DFT results

At the DFT (LDA) level, MgCdI4 in P2/m shows a min. optical phonon freq. at Γ (imag. as negative) of 49.70 cm^-1.

According to DFT-r2SCAN, ReMo2WB8 in No. 6 has a volume of 9.1 Å3/atom.

According to rMGGAC, a (100)-oriented RbICl surface in No. 2 (film thickness 18.3 Å) has an E_vac − E_CBM of 3.15 eV.

According to HSE06+D3, a 2D sheet of Ge2PtS2Te2 in No. 12 (layer count 2) has a calculated minimum direct band gap of 1.468 eV.

According to HLE17, a 2D sheet of InSbSSe2 in No. 156 (layer number N = 1) has a hole effective mass m_h* harmonically averaged over directions of 0.542 m_e.

According to DFT-r2SCAN, Au-site Cd (Cd_{Au}) in Co2AuSi4 in No. 166 (1 in every 4 substituted) has a unit-cell edge length a of 3.704 Å, a cell length c of 24.72 Å, an average distance from the dopant site to its 8 nearest neighbors of 2.760 Å and a relative change in mean atomic volume of 1.520 %.

According to DFT-PBEsol, Ir substituting for Ru in L12 NbRu3 in Pm-3m (1 in 24) has a ΔE_sub of -0.79 eV.

At the DFT-r2SCAN level, a (010)-oriented Ca2CdBi2 surface in No. 36 (film thickness 17.5 Å) shows an IP of 3.22 eV.

At the r2SCAN+rVV10 level, a 2D sheet of SnAt2 in No. 186 (layer number N = 1) shows an E_vac − E_CBM of 3.75 eV.

At the DFT-HSE06 level, K-site Sr (Sr_{K}) (next to 4 F and 2 H) in K2HF in No. 123 (1 in every 16 substituted) shows a calculated largest spacing between adjacent energy levels near the Fermi level of 4.688 eV and a calculated HOMO-LUMO gap of 0.000 eV.

At the TM level, Si-site Cr (Cr_{Si}) in cubic BaSi2 (1 in every 16 substituted) (remark: doubtful) shows a net spin magnetisation per cell of 4.041 μB.

At the MACE-MPA-0 (machine-learned potential) level, a (11-20)-oriented In4GaAs3Sb2 surface in No. 160 (film thickness 4.4 Å) shows a γ_surf of 0.34 J/m^2.

According to DFT-HSE06, a (110)-oriented LiTaIrAl surface in No. 216 (film thickness 15.1 Å) (remark: doubtful: it includes the strain energy of another functional's geometry) has a γ_surf of 2.65 J/m^2.

According to DFT-HSE06, a (110)-oriented In3As2Sb surface in No. 36 (film thickness 8.6 Å) has an E_vac − E_CBM of 3.71 eV.

According to DFT-r2SCAN, Pb-site Pt (Pt_{Pb}) in PbO2 in No. 62 (1 in every 8 substituted) has a unit-cell edge length a of 8.171 Å, a lattice constant b of 3.443 Å, a cell length c of 5.613 Å, an average distance from the dopant site to its 7 nearest neighbors of 2.173 Å and a relative change in mean atomic volume of -1.875 %.

According to DFT-r2SCAN, a (110)-oriented TaPtAl surface in No. 216 (film thickness 14.9 Å) has a work function Φ of 4.33 eV.

According to DFT (LDA), the neutral Br self-interstitial (Br_{i}) in Li5NBr2 in No. 71 (supercell size: 40 atoms) has a net spin magnetisation per cell of 0.999 μB and a largest atomic spin magnetic moment of 0.429 μB.

At the DFT-r2SCAN level, L21 TiCu2Al shows a density of states within about 0.4 eV of the Fermi energy of 0.423 states/eV per atom.

According to DFT-PBEsol, a (110)-oriented Ca2LaY surface in No. 99 (film thickness 5.3 Å) has a γ_surf of 0.70 J/m^2.

At the PBEsol+DMFT level, Ni-site Hf (Hf_{Ni}) in LaNiO2 in No. 123 (1 in every 8 substituted) shows a largest lasting magnetic moment of any d shell in the paramagnetic regime of 0.919 μB and a highest instantaneous on-site magnetic moment of the d electrons of 1.099 μB.

According to DFT-r2SCAN, YbPdZn in No. 62 has a volume of 19.2 Å3/atom.

According to rev-vdW-DF2, LaPtGa3 in No. 107 has a calculated E_g of 0.00 eV.

At the DFT-HSE06 level, RbKNaCuF6 in No. 216 shows a largest atomic spin magnetic moment of 1.244 μB.

At the PET-OMAD-S (machine-learned potential) level, the (110) surface of Ir8Cu in I4/mmm (22.9 Å film) shows a γ_surf of 3.04 J/m^2.

At the DFT-HSE06 level, the (010) surface of CoCuInBi in Pmc21 (5.5 Å film) (remark: doubtful) shows a DOS spin polarization near E_F of 20.94 %.

According to TM, WGa4 in Im-3m has a calculated HOMO-LUMO gap of 0.000 eV.

At the SevenNet-0 (machine-learned potential) level, La3Ti2N6 in No. 139 shows a volume of 14.7 Å3/atom.

According to DFT (LDA), Ta-site Hf (Hf_{Ta}) (site 1 of 2) in Ta2WMoC4 in No. 156 (1 in every 8 substituted) has a density of states within about 0.4 eV of the Fermi energy of 0.508 states/eV per atom.

According to HSE12, a (10-10)-oriented LaAg2Sn surface in No. 194 (film thickness 12.4 Å) has a calculated E_g of 0.00 eV.

At the r2SCAN+D3(BJ) level, PtV2Se6 in No. 12 shows a mean interlayer spacing ⟨d⟩ of 5.720 Å.

At the PET-OMat-S (machine-learned potential) level, Ge-site W (W_{Ge}) in beta-MoGe2 in No. 139 (1 in every 18 substituted) shows a ΔE_sub of 1.89 eV.

At the AM05 level, the (010) surface of Cs2In2As2O in C2/m (10.8 Å film) shows a calculated minimum direct band gap of 0.968 eV.